First-principles data

According to DFT (r2SCAN), the (11-20) surface of Cu6Al (space group R-3m) (5.2 Å film) has a mean distance to the nearest neighbour of 2.440 Å, a distance between the film's outermost nuclei of 4.212 Å and a shortest distance between two atoms of 2.428 Å. At the HSE12 level, Sr at the La position in LaNi2In (space group P63/mmc) (1 out of 8) shows a density of states within about 0.4 eV of the Fermi level of 0.490 states/eV per atom. At the hybrid DFT (HSE06) level, Cu at the Zn position in ordered Mg0.75Zn0.25O (space group P-43m) (1 out of 4) (remark: doubtful: the run may have ended in a false, metastable or unconverged electronic or spin state) shows a computed widest gap near the Fermi level of 2.204 eV and a computed gap between filled and empty levels of 1.031 eV. At the DFT-PBEsol level, the (10-11) mu-phase Ta6Ni7 surface (thickness t = 8.2 Å) shows a density of states within about 0.2 eV of the Fermi level of 1.059 states/eV per atom. According to DFT (r2SCAN), a neutral Ti vacancy (site 2 of 3) in ZrTi5C6 (space group P4/mmm) (48-atom host supercell) has a density of states within about 0.4 eV of the Fermi level of 0.193 states/eV per atom. At the SOGGA level, O at the Cl position (5-fold site) in FrCuCl3 (space group C2/c) (1 out of 18) shows a net spin moment of the cell of 5.001 μB and a largest spin moment on one atom of 0.504 μB. At the DFT-PBEsol level, Er at the Mo position in scheelite-type barium molybdate (space group I41/a) (1 out of 4) shows a lattice constant c of 12.41 Å, a mean distance from the doped site to its 4 nearest neighbours of 2.032 Å and a change in volume per atom of 0.968 %. According to DFT (r2SCAN), Ta6W5Mo (space group Immm) has an energy of formation of -0.11 eV/atom.